First-principles data

Formula	Symmetry	System	experimental value	Theory	Remark	Result
GaN	-	-	band gap 3.44 eV (2H, direct)	r2SCAN+D3(BJ)-ATM	-	calculated largest E_g near the Fermi energy 2.394 eV; calculated ε(lowest unoccupied) − ε(highest occupied) 2.394 eV
PbSnSe2	-	neutral Se-on-Pb antisite in a sheet, 36-atom cell	-	HSEsol	-	calculated largest E_g near the Fermi energy 1.186 eV; calculated ε(lowest unoccupied) − ε(highest occupied) 1.186 eV
ilmenite LiNbO3	-	Bi_Nb, 1 in 8	undoped LiNbO3 (R3c): optical gap 3.72 eV (single crystal, nominally pure, congruent composition (Li-deficient), optical transmission edge)	r2SCAN	-	calculated largest E_g near the Fermi energy 2.973 eV; calculated ε(lowest unoccupied) − ε(highest occupied) 2.973 eV
ZrTi4S10	P-3m1	Se substituting for S (site 3 of 5), 1 in 30	-	TASK	-	calculated largest E_g near the Fermi energy 0.526 eV; calculated ε(lowest unoccupied) − ε(highest occupied) 0.526 eV
Ga8As7Sb	Pm	Fe_Ga (site 3 of 8), 1 in 16	-	DD-r2SCANH	doubtful	calculated largest E_g near the Fermi energy 0.363 eV; calculated ε(lowest unoccupied) − ε(highest occupied) 0.000 eV
BiSbSeTe2	Cm	Cd_Bi (next to 3 Se and 3 Te), 1 in 6	-	r2SCAN+D3(BJ)	-	calculated largest E_g near the Fermi energy 0.715 eV; calculated ε(lowest unoccupied) − ε(highest occupied) 0.000 eV
Na2TlNbO4	I-42m	neutral Ne_i, 32-atom cell	-	HSE06	-	calculated largest E_g near the Fermi energy 4.446 eV; calculated ε(lowest unoccupied) − ε(highest occupied) 4.446 eV
Y3PO3	P-1	neutral O_i, 28-atom cell	-	TASK	-	calculated largest E_g near the Fermi energy 2.301 eV; calculated ε(lowest unoccupied) − ε(highest occupied) 2.301 eV
Zn3STe2	P63mc	neutral H interstitial, 36-atom cell	-	HSE06	-	calculated largest E_g near the Fermi energy 0.628 eV; calculated ε(lowest unoccupied) − ε(highest occupied) 0.628 eV; total magnetization of the cell 1 μ_B; largest single-site spin moment (m_max) 0.122 μ_B
CaPbTi2O6	Amm2	neutral Vac_O (site 1 of 4), 30-atom cell	-	LDA	-	calculated largest E_g near the Fermi energy 1.970 eV; calculated ε(lowest unoccupied) − ε(highest occupied) 0.025 eV
VH4O2Cl2	C2/m	S_Cl, 1 in 10	-	PBE0	not the ground state; doubtful	calculated largest E_g near the Fermi energy 2.016 eV
MgSn2ZnO4	Pm	N_O (site 1 of 4), 1 in 16	-	DD-r2SCANH	-	calculated largest E_g near the Fermi energy 1.699 eV; calculated ε(lowest unoccupied) − ε(highest occupied) 0.844 eV; total magnetization of the cell 0.999 μ_B; largest single-site spin moment (m_max) 0.287 μ_B
Cd2Sn2PAs3	C2	Zn substituting for Cd, 1 in 8	-	HSE06	-	calculated largest E_g near the Fermi energy 0.519 eV; calculated ε(lowest unoccupied) − ε(highest occupied) 0.519 eV
KNa2PO3S	Cm	-	-	DD-r2SCANH	-	calculated largest E_g near the Fermi energy 7.303 eV; calculated ε(lowest unoccupied) − ε(highest occupied) 7.303 eV
Rb2PdO2	Cmc21	-	-	MGGAC	-	calculated largest E_g near the Fermi energy 1.941 eV; calculated ε(lowest unoccupied) − ε(highest occupied) 1.941 eV
Na2TiF6	P-31m	-	-	HSE06	-	calculated largest E_g near the Fermi energy 7.165 eV; calculated ε(lowest unoccupied) − ε(highest occupied) 7.165 eV
Mg4CdZnO6	C2/m	neutral Zn_Mg (site 1 of 2), 24-atom cell	-	GW (G₀W₀@r2SCAN)	-	calculated largest E_g near the Fermi energy 4.124 eV; calculated ε(lowest unoccupied) − ε(highest occupied) 4.124 eV
ScInF4	C2/c	Hg_In, 1 in 6	-	PBEsol	-	calculated largest E_g near the Fermi energy 1.952 eV; calculated ε(lowest unoccupied) − ε(highest occupied) 0.130 eV
Pb4Cd3S7	Cm	-	-	HSE06	-	calculated largest E_g near the Fermi energy 1.254 eV; calculated ε(lowest unoccupied) − ε(highest occupied) 1.254 eV
RbBeI3	C2/m	-	-	DD-RSH-CAM	-	calculated largest E_g near the Fermi energy 6.266 eV; calculated ε(lowest unoccupied) − ε(highest occupied) 6.266 eV
SrWO4	C2/c	-	-	LDA	-	calculated largest E_g near the Fermi energy 4.417 eV; calculated ε(lowest unoccupied) − ε(highest occupied) 4.417 eV
SrN6	Fddd	neutral Vac_N (3-fold site), 56-atom cell	-	HSE06	-	calculated largest E_g near the Fermi energy 3.591 eV; calculated ε(lowest unoccupied) − ε(highest occupied) 1.421 eV; total magnetization of the cell 1 μ_B; largest single-site spin moment (m_max) 0.210 μ_B
KNa2ScI6	R3	neutral Na vacancy (site 1 of 2), 30-atom cell	-	PBEsol	-	calculated largest E_g near the Fermi energy 2.382 eV; calculated ε(lowest unoccupied) − ε(highest occupied) 0.000 eV
GeS2-II	-	neutral Xe_i, 30-atom cell	undoped GeS2 (phase not stated): band gap 3.4 eV	HSE06	-	calculated largest E_g near the Fermi energy 3.148 eV; calculated ε(lowest unoccupied) − ε(highest occupied) 3.148 eV
Cu2ZnSnS4	I-42m	Mn_Cu, 25% Mn	-	AK13	doubtful: the moment doesn't fit the electron count, so bands are partly filled on this k-mesh	calculated largest E_g near the Fermi energy 0.588 eV; calculated ε(lowest unoccupied) − ε(highest occupied) 0.000 eV
CsNiBr3	P63/mmc	neutral Vac_Ni, 30-atom cell	-	HSE06	-	calculated largest E_g near the Fermi energy 2.772 eV; calculated ε(lowest unoccupied) − ε(highest occupied) 0.075 eV; total magnetization of the cell 8 μ_B; largest single-site spin moment (m_max) 1.630 μ_B
wurtzite CdS	P63mc	Ni_Cd, 1 in 18	undoped CdS (wurtzite, P63mc): band gap 2.5 eV	HSE06	doubtful	calculated largest E_g near the Fermi energy 2.087 eV; calculated ε(lowest unoccupied) − ε(highest occupied) 2.087 eV
MgZnSi2P4	I-4	-	-	PBEsol+U	-	calculated largest E_g near the Fermi energy 1.268 eV; calculated ε(lowest unoccupied) − ε(highest occupied) 1.268 eV
Pb4S3Se	Cmmm	neutral Se-on-S antisite (site 2 of 2), 32-atom cell	-	rVV10	-	calculated largest E_g near the Fermi energy 0.257 eV; calculated ε(lowest unoccupied) − ε(highest occupied) 0.257 eV
Ni2GeO4	Fd-3m	-	ordered moment 2.2 μB (cubic, for Ni, 4.2 K)	HSE06	-	calculated largest E_g near the Fermi energy 3.728 eV; calculated ε(lowest unoccupied) − ε(highest occupied) 3.728 eV; largest single-site spin moment (m_max) 1.738 μ_B
HfI4	P2/c	Zr_Hf, 12.5% Zr	-	HSE06+D3	-	calculated largest E_g near the Fermi energy 2.973 eV; calculated ε(lowest unoccupied) − ε(highest occupied) 2.973 eV
MgCd2Se2Te	P3m1	neutral H interstitial, 24-atom cell	-	HSE06	-	calculated largest E_g near the Fermi energy 1.020 eV; calculated ε(lowest unoccupied) − ε(highest occupied) 0.000 eV